Calculated properties

[rVV10] ScInSb₂Se₂Te₄ (Pm): mean density of states in a window of roughly ±0.2 eV centred on E_F = 0.134 states/eV per atom, arithmetic mean of the Voigt and Reuss shear moduli = 14.47 GPa, E_VRH = 38.05 GPa, ν_VRH = 0.315
[DFT-LDA] Ti₆N₂O (P3̄1m): mean density of states in a window of roughly ±0.2 eV centred on E_F = 0.922 states/eV per atom